Cr$_2$Te$_3$ [P$\bar{3}$1c] was studied in DFT-r2SCAN, where its self-consistent anisotropy field B$_a$ at the r2SCAN level equals 4.4 T, its κ (magnetic hardness, r2SCAN, self-consistent) equals 2.01, its upper bound on (BH)_max from self-consistent r2SCAN equals 60 kJ/m³ and its r2SCAN saturation magnetization μ_0M_s equals 0.55 T.
Within DFT-r2SCAN, YFeOs [Imma] is found to have a self-consistent anisotropy field B$_a$ at the r2SCAN level of 30.5 T, a κ (magnetic hardness, r2SCAN, self-consistent) of 5.24, an upper bound on (BH)_max from self-consistent r2SCAN of 61 kJ/m³ and a r2SCAN saturation magnetization μ_0M_s of 0.55 T.
WFe3Pd4 [I4/mmm] was studied in DFT-r2SCAN, where its self-consistent anisotropy field B$_a$ at the r2SCAN level equals -3.3 T, its κ (magnetic hardness, r2SCAN, self-consistent) equals 0.00, its upper bound on (BH)_max from self-consistent r2SCAN equals 0 kJ/m³ and its r2SCAN saturation magnetization μ_0M_s equals 0.83 T.
Within DFT-r2SCAN, Fe3Sb [P63/mmc] is found to have a self-consistent anisotropy field B$_a$ at the r2SCAN level of 2.4 T, a κ (magnetic hardness, r2SCAN, self-consistent) of 0.85, an upper bound on (BH)_max from self-consistent r2SCAN of 539 kJ/m³ and a r2SCAN saturation magnetization μ_0M_s of 1.65 T.
Within DFT-r2SCAN, Fe$_3$RhO$_6$ [R3] is found to have a self-consistent anisotropy field B$_a$ at the r2SCAN level of 3.0 T, a κ (magnetic hardness, r2SCAN, self-consistent) of 1.63, an upper bound on (BH)_max from self-consistent r2SCAN of 64 kJ/m³ and a r2SCAN saturation magnetization μ_0M_s of 0.57 T.
Within DFT-r2SCAN, MgMnCo$_3$Ge [P6$_3$mc] is found to have a self-consistent anisotropy field B$_a$ at the r2SCAN level of 2.6 T, a κ (magnetic hardness, r2SCAN, self-consistent) of 1.01, an upper bound on (BH)_max from self-consistent r2SCAN of 329 kJ/m³ and a r2SCAN saturation magnetization μ_0M_s of 1.29 T.